Computed values

At the PBEsol level, a (11-20) slab of trigonal Ga2NP (#156) (7.0 Å thick film) shows a VBM depth below vacuum of 5.33 eV.